Crystal; Symmetry; Method; g(EF) [per eV per atom]
LaCo2Al9; I41/amd; r²SCAN; 0.46